crystal	system	method	remark	height gained by the chlorine atom after 82.98 fs [Å]
rearranged form of bare monoclinic HfO2(001), then modified (O replaced by 2 Cl: 0.9 per nm²)	recoil ejection of Cl from the surface, kick along the outward normal to the Cl atom, which has 1 Cl-Hf bond to the surface and is outermost, 1.06 nm² cell at 0 K, one trajectory after a recoil of 6.837 eV	r2SCAN molecular dynamics	the fragment may still share charge with the slab where its flight was stopped	3.50